| crystal | space group | theory | result |
|---|---|---|---|
| Ba4AsSeI2 | No. 10 | r2SCAN+rVV10 | density of states at the Fermi level with spin-orbit coupling 0.32 per eV per atom |
| Y2BiSb (yttrium bismuth antimonide) | No. 166 | r2SCAN+rVV10 | density of states at the Fermi level with spin-orbit coupling 0.14 per eV per atom |
| Fe-Co-Pt compound Fe3Co2Pt3 | No. 71 | DFT (r2SCAN) | density of states at the Fermi level with spin-orbit coupling 0.68 per eV per atom; cohesive energy with SOC 5.02 eV atom⁻¹ |
| MgRu4Sn3 | I4/mmm | DFT (r2SCAN) | density of states at the Fermi level with spin-orbit coupling 0.30 per eV per atom |
| cadmium polonide | No. 216 | r2SCAN+rVV10 | density of states at the Fermi level with spin-orbit coupling 0.00 per eV per atom |
| palladium ditelluride | No. 205 | DFT (r2SCAN) | density of states at the Fermi level with spin-orbit coupling 0.43 per eV per atom |
| Ti12Ga3Sb (titanium gallium antimonide) | No. 47 | DFT (r2SCAN) | density of states at the Fermi level with spin-orbit coupling 0.97 per eV per atom |
| FeNi12Sb3 (iron nickel antimonide) | No. 123 | DFT (r2SCAN) | density of states at the Fermi level with spin-orbit coupling 0.88 per eV per atom |
| Y2NiSb4 | P-4m2 | r2SCAN+rVV10 | density of states at the Fermi level with spin-orbit coupling 0.41 per eV per atom |
| Ca2Pt4InGe3 (calcium platinum indium germanide) | No. 115 | DFT (r2SCAN) | density of states at the Fermi level with spin-orbit coupling 0.45 per eV per atom |
| Ta4Nb5In | P4/mmm | DFT (r2SCAN) | density of states at the Fermi level with spin-orbit coupling 0.99 per eV per atom |
| Y-Hf-In compound Y4HfIn5 | No. 123 | DFT (r2SCAN) | density of states at the Fermi level with spin-orbit coupling 0.45 per eV per atom |